1. MnFeGa in P63/mmc, (11-23) surface: DFT (r2SCAN) surface energy per unit area 1.68 J/m2